{"formula": "OH-terminated amorphous HfO2 (6.7 OH nm⁻²)", "case": "reaction O-[C3H9Si]* + Hf(NMe2)4 → O-Hf(NMe2)3* + [C3H9Si]NMe2 (Hf(NMe2)4 = tetrakis(dimethylamido)hafnium) at a full inhibitor layer of methoxytrimethylsilane (bound by SiMe3(OMe) + H* → SiC3H9* + CH4O; 2.5 per nm²), 1.19 nm² cell", "xc": "r2SCAN+rVV10", "remark": "not checked against measurements; an unconfirmed saddle; one patch of a glass that a learned potential made; other bonds change too", "transition-state energy (relative to the separated reactants) [eV]": 0.83, "activation barrier (from the adsorbed state) [eV]": 1.72}
{"formula": "OH-terminated amorphous SiO2 (4.1 OH nm⁻²)", "case": "reaction Mo(CO)6 → Mo(CO)5* + CO at a full inhibitor layer of butyl(dimethylamino)dimethylsilane (bound by SiMe2(nBu)(NMe2) + H* → SiC6H15* + C2H7N; 2.1 per nm²), 1.45 nm² cell", "xc": "optB88-vdW//r2SCAN+rVV10", "remark": "not checked against measurements; one patch of a glass that a learned potential made; the slab has a lower form", "transition-state energy (relative to the separated reactants) [eV]": 1.02, "activation barrier (from the adsorbed state) [eV]": 1.63, "shift of the transition-state energy by the inhibitor (inhibited less uninhibited surface, each at its best site) [eV]": 0.88, "reaction energy (from the separated reactants to the adsorbed products) [eV]": 0.77, "reaction energy (from the separated reactants to the separated products) [eV]": 0.77}
{"formula": "OH-terminated amorphous Ta2O5 (4.7 OH nm⁻²)", "case": "reaction [C5H7O2]* + Hf(NMe2)4 → NMe2* + [C5H7O2]Hf(NMe2)3* (Hf(NMe2)4 = tetrakis(dimethylamido)hafnium) at a full inhibitor layer of acetylacetone (enol) (bound by Hacac + OH* → C5H7O2* + H2O; 3.1 per nm²), 1.27 nm² cell", "xc": "r2SCAN+rVV10", "remark": "not checked against measurements; an unconfirmed saddle; one patch of a glass that a learned potential made; the slab has a lower form", "transition-state energy (relative to the separated reactants) [eV]": 0.71, "activation barrier (from the adsorbed state) [eV]": 1.56}
{"formula": "amorphous Si3N4 with 4.3 NH2 and 4.3 NH per nm²", "case": "reaction [CHO2]* + HfCl4 → Cl* + [CHO2]HfCl3 at a full inhibitor layer of HCOOH (bound by HCOOH + NH2* → CHO2* + NH3; 4.3 per nm²), 1.16 nm² cell", "xc": "ωB97M-V//r2SCAN+rVV10", "remark": "not checked against measurements; its edge-sharing tetrahedra may be unusually reactive; one patch of a glass that a learned potential made; the slab has a lower form", "transition-state energy (relative to the separated reactants) [eV]": 0.30, "activation barrier (from the adsorbed state) [eV]": 2.07, "reaction energy (from the separated reactants to the adsorbed products) [eV]": -0.91, "reaction energy (from the separated reactants to the separated products) [eV]": 0.23}